Crystal, Method, Remark, ΔE_elec of reaction [eV], "ΔG_rxn (200 °C, each gas at 1 bar) [eV]", "ΔG_rxn (300 °C, each gas at 1 bar) [eV]", "ΔG_rxn (400 °C, each gas at 1 bar) [eV]"
the reaction Mo((CH3)3CN)2Cl2(g) + 1/5 H2O(g) → Mo(s) + 2 CH3C(CH3)NH(g) + 3/5 CH3CCH(g) + 1/5 CO(g) + 2 HCl(g), optB88-vdW//rev-vdW-DF2, "this method missed its lab check, putting depositions too far uphill", 4.58, 1.48, 0.91, 0.35